Simulation summary

* Zn6S2SeTe3 in P3m1, Ga substituting for Zn (site 4 of 6), 5.56% Ga: DFT-r2SCAN (remark: doubtful: the moment doesn't fit the electron count, so bands are partly filled on this k-mesh) net spin moment of the cell 0.876 μB, largest spin moment on one atom 0.250 μB
* GeSiO4 (1 0 0) surface in Pmn21, 8.3 Å film: PBE0@PBE electron affinity 4.94 eV